Simulation summary

crystal; space group; system; expt.; theory; remark; formation energy from the elements [eV per atom]
Ag3O4P; R3c; -; Ag3O4P (P-43n): formation enthalpy -1005 kJ/mol (298 K); DFT (PBEsol); -; -1.1
InSSb; C2/m; sheet, 1 monolayer; -; rVV10; -; -0.2
Ca2Ge3N4SiSr2; Pm; -; -; r2SCAN meta-GGA; -; -0.8
IrLi4O4; I4/m; -; -; DFT (PBEsol); not the ground state; -1.5
Mn5Ta4W; P4/mmm; -; -; HSE06 hybrid DFT; doubtful: it includes the strain energy of another functional's geometry; 0.5
Cu3NiTi12; I4/mmm; -; -; DFT (PBEsol); -; -0.1
TiBi; P213; -; -; r2SCAN meta-GGA; -; -0.2
F7In3Se; P3m1; sheet, 1 monolayer; -; DFT-LDA; doubtful: it includes the strain energy of another functional's geometry; -2.2
CaNaP; F-43m; -; -; PET-OMat-S (machine-learned potential); -; -0.8
Mo2NbW; Immm; -; -; HSE06 hybrid DFT; doubtful: it includes the strain energy of another functional's geometry; -0.1
NZr2; I41/amd; -; -; WC; doubtful: it includes the strain energy of another functional's geometry; -1.4
beta-ZrSi; Cmcm; -; ZrSi (phase not stated): formation enthalpy -35.5 kcal/mol, or -0.77 eV/atom (298 K); r2SCAN+D3(BJ)-ATM; -; -1.0
O8TiZr3; Cmmm; -; -; r2SCAN+D3(BJ)-ATM; -; -3.6
Au2Cu3Sn; C2; -; -; HSE06 hybrid DFT; -; -0.1
GeCr2VSe4S2; P1; -; -; r2SCAN meta-GGA; doubtful: it includes the strain energy of another functional's geometry; -0.7
Hf2TaSe4Te2; C2/m; sheet, 1 layer; -; r2SCAN meta-GGA; doubtful: it includes the strain energy of another functional's geometry; -1.1
BaW2O6; P-31m; -; -; DFT (PBEsol); -; -2.3
HfTi3Bi2P2; P3m1; -; -; DFT (PBEsol); -; -0.9
B6MgSc2; P6/mmm; -; -; WC; doubtful: it includes the strain energy of another functional's geometry; -0.7
TaMoNiAl; F-43m; -; -; AM05; doubtful: it includes the strain energy of another functional's geometry; -0.1
Ba2Br3I3Pb; P-62m; -; -; HSE06 hybrid DFT; -; -1.8
O4Pb3; P42/mbc; -; formation enthalpy -718.4 kJ/mol (298.15 K); HSE06 hybrid DFT; -; -1.0
Ag3CuLi4O8Sr4; Pm; -; -; DFT (PBEsol); -; -1.6
GaIn3Mg2O12Zn4; Pm; -; -; MACE-MPA-0+D3(BJ) (machine-learned potential); -; -1.8